α-Al₂O₃ (R-3c), vacancy on the aluminum sublattice (VAl), charge 0, spin 3/2, about C3 symmetry, nucleus: Al with 6 O at 1.86 to 1.97 Å, 3.0 Å from the atom with the most spin, mean of 3 alike by r²SCAN on HSE06 geometries (remark: the ground state is unsure; the isotropic part lacks core polarization) => isotropic component of the aluminum-27 hyperfine interaction -1.25 MHz, b(²⁷Al) = (A∥ − A_iso)/2 0.26 MHz